Compound, Symmetry, Theory, Transverse speed of sound in a polycrystal [km/s], Elastic Debye temperature [K]
Mn4ZnGa3Ge4, Amm2, MACE-MPA-0 (machine-learned potential), 2.614, 351.2
Al8PAs5Sb2, "R3m, rhombohedral", GGA-PBEsol, 3.131, 359.6